Calculated properties

nitrided SiO2 on the polar faces of 4H-SiC, O vacancy (charge +1; spin moment 1 μB; 2.0 Å into the amorphous SiO2 from the interface at the Si face (0001) of 4H-SiC; nearest its centre are O at 1.6 Å, Si at 1.9 Å and C at 2.2 Å) in a stack by PBEsol on HSE06 geometries (remark: atoms' shifts narrowly missed their lab check; one small model of the interface; atoms move off their sites; the carrier is trapped on other atoms nearby) => C 1s ΔBE due to the defect (initial state, single atom, r = 3.4 Å from the defect centre) 0.34 eV, defect-induced Si 2p XPS binding energy shift in the initial-state approximation for the one atom of the lower-valued of 2 types located 3.6 Å from the center of the defect 0.29 eV, defect-induced Si 2p core-level binding energy shift (initial-state approximation, single atom at 3.6 Å from the defect centre, higher-valued of 2 groups there) 0.54 eV, C 1s ΔBE due to the defect (initial state, single atom, r = 3.8 Å from the defect centre) 0.70 eV